Calculated properties

Crystal & Case & Method & d$_{min}$(Zr–N) [Å] & max. Zr-N bond distance [Å] & d$_{min}$(Zr–C) [Å] & max. Zr-C bond distance [Å] & Minimum Zr–O bond distance to the substrate [Å] & Longest Zr–O(surf) bond length [Å] \\
\hline
bare monoclinic HfO2(-111) & Zr atom (bonded to 3 N and 5 C, and to 2 O of the surface) of intact adsorbed ZrCp(NMe2)3, coverage 0.76 per nm² & r2SCAN+rVV10 & 2.13 & 2.37 & 2.55 & 2.63 & 2.20 & 2.52 \\